First-principles data

Compound, Space group, Case, Functional, Remark, Result
Y₂Cu₃Ga₂, C2/m, -, r2SCAN, -, B0 91 GPa
AlGa3S6, Cm, -, LDA, doubtful: it includes the strain energy of another functional's geometry, enthalpy of formation -0.85 eV atom⁻¹
Na₃BrI₂, I4/mmm, "(110) face, 12.6 Å film", r2SCAN, -, VBM depth below vacuum 6.36 eV
NbW3Mo6, P21/m, "(010) surface, 8.9 Å film", HSE06, -, work function 4.68 eV
CsGaH4, Pnma, "neutral Ga vacancy, 48-atom cell, from the pure elements", PBEsol, -, ΔEf 1.53 eV
VMo₃Ge₅Si₃, Pm, "Al_Ge (site 1 of 5), 1 in 10", r2SCAN, -, DOS within ~0.4 eV of EF 0.347 states/eV per atom
TiPt₆In, P4/mmm, "neutral V_Ti, 32-atom cell, from the pure elements", MACE-MPA-0 (machine-learned potential), -, ΔEf 4.38 eV
UCdO4, Cmmm, "neutral Cd vacancy, 24-atom cell, from the pure elements", MACE-MPA-0 (machine-learned potential), -, ΔEf 4.72 eV
YCoRuGe₂, I4̄m2, "(100) face, 8.1 Å film", rev-vdW-DF2, -, work function 4.59 eV
Pt₂PdGe₄, R3̄m, "(112̄0) face, 7.9 Å film", PBEsol, -, DOS within ~0.2 eV of EF 0.413 states/eV per atom
Ru₄IrNiAl₄, P4mm, "neutral V_Ru (site 1 of 4), 40-atom cell", PBEsol, -, DOS within ~0.4 eV of EF 0.810 states/eV per atom
Pd₂Ni₂AgIn₅, P3m1, -, PBEsol, -, elastic tensor component C33 209.3 GPa; elastic tensor component C44 38.50 GPa; Poisson's ratio (Voigt–Reuss–Hill average) 0.340; longitudinal sound speed in the polycrystalline material 4.224 km s⁻¹; transverse wave speed cT in a polycrystalline solid 2.081 km s⁻¹; elastic Debye temperature θD 264.5 K
TaCo₃, I4/mmm, "Ir_Co (site 3 of 3), 1 in 24", r2SCAN+rVV10, -, DOS within ~0.4 eV of EF 1.014 states/eV per atom
Nb₄FeP, P4/mcc, "Mo_Nb, 1 in 16", r2SCAN, -, DOS within ~0.4 eV of EF 0.870 states/eV per atom
Mg₄NiO₅, C2/m, -, r2SCAN, -, cell parameter a 9.830 Å; lattice constant b 2.971 Å; cell parameter along the c axis 7.259 Å
MgSnGe₂O₆, C2/c, "(001) face, 10.7 Å film", HSE06, -, average distance from each atom to its closest neighbor 1.789 Å; vertical distance between the film's topmost and bottommost nuclei 9.812 Å; minimum interatomic distance 1.704 Å
AuAl, P4/nmm, "(001) face, 10.5 Å film", r2SCAN, -, surface energy γ 0.92 J m⁻²
Pd₇ZnSb₂As₂, I4/mmm, "(001) face, 14.9 Å film", HSE06, doubtful: it includes the strain energy of another functional's geometry, surface energy γ 1.17 J m⁻²
V₃MoN₄, P6̄m2, -, RPA@r2SCAN, -, mixing enthalpy with respect to P6̄m2 MoN and P6̄m2 VN -27.79 meV/atom
Y2Pt, Pnma, -, v2-sregTM, -, DOS within ~0.4 eV of EF 0.943 states/eV per atom
CdZn₂SeTe₂, I4̄m2, "(100) face, 6.4 Å film", HSE06, -, average distance from each atom to its closest neighbor 2.574 Å; vertical distance between the film's topmost and bottommost nuclei 4.860 Å; minimum interatomic distance 2.428 Å
HfCoGe₂, P4/nmm, "(101) face, 10.4 Å film", r2SCAN, -, surface energy γ 1.70 J m⁻²
HgZn₂S₂Te, Imm2, -, PBEsol, -, lowest optical-branch frequency at the BZ center (negative for an imaginary mode) 33.03 cm^-1
AlBN2, R3m, "(11-20) surface, 5.7 Å film", LAK, -, conduction band minimum below the vacuum level 2.39 eV
ordered BeCl₁.₅I₀.₅, Cm, "Ga_Be, 1 in 12", r2SCAN+D3(BJ), -, total magnetization of the cell 1 μ_B; maximum atom-resolved spin moment 0.321 μ_B
Ta₂Pd₉Zn, P4/mmm, "neutral Zn_Pd (site 2 of 4), 24-atom cell", r2SCAN, -, "avg. 1NN radial relaxation around the defect (+ outward, − inward) 0.002 Å; maximum displacement of a host atom from its unrelaxed position 0.050 Å"
CaY5Ru4, P4/mmm, "(101) surface, 10.0 Å film", HSE06, -, calculated bandgap 0.00 eV
Cu₇Al, R3̄m, "(112̄0) face, 3.9 Å film", PBEsol, -, surface energy γ 1.75 J m⁻²
Cs₂Rb₂OAt₂, I4/mmm, "(100) face, 8.5 Å film", PBEsol, -, conduction band minimum below the vacuum level 2.09 eV
Hf3Pt2NiAl3, P31m, "neutral Pt-on-Hf antisite, 27-atom cell, from the pure elements", PBEsol, -, ΔEf 1.04 eV
CoPt2Ni, Pmm2, "neutral Co vacancy, 32-atom cell", r2SCAN, -, DOS within ~0.4 eV of EF 0.912 states/eV per atom; spin polarization around the Fermi energy -59.88 %; total magnetization of the cell 27.19 μ_B; maximum atom-resolved spin moment 2.216 μ_B
MgCd₂S₂Se, Imm2, -, MACE-MPA-0 (machine-learned potential), -, volume per atom 26.5 Å³ per atom